{"compound": "Ca3In2O6", "space_group": "I4/mmm", "method": "DFT-PBEsol", "calculated band gap [eV]": 1.0}
{"compound": "CaGeO3 (calcium metagermanate)", "space_group": "R-3", "method": "DFT-HSE06", "calculated band gap [eV]": 5.8}
{"compound": "MgZr2Au3", "space_group": "P4/mmm", "system": "at the lattice parameters of MgTi2Au3", "method": "HISS", "calculated band gap [eV]": 0.0}
{"compound": "Cd3Sn2Se2Te3", "space_group": "R3m", "system": "at the lattice parameters of Pb3Sn2Se2Te3", "method": "DFT-PBEsol", "calculated band gap [eV]": 0.0}
{"compound": "wurtzite beryllium sulfide", "system": "(0001) biaxial strain, ε∥ = +2%, ε⊥ = 0", "method": "DFT-PBEsol", "calculated band gap [eV]": 3.7, "measured": "unstrained BeS (F-43m): band gap = 5.5 eV"}
{"compound": "Co2Al2PbSi", "space_group": "Imma", "system": "at the lattice parameters of Co2Al2SiGe", "method": "DFT-HSE06", "calculated band gap [eV]": 0.0}
{"compound": "Nb2CN", "space_group": "Pmmn", "method": "DFT-HSE06", "calculated band gap [eV]": 0.0}
{"compound": "TiNbMoCu5", "space_group": "P4/mmm", "method": "DFT-HSE06", "calculated band gap [eV]": 0.0}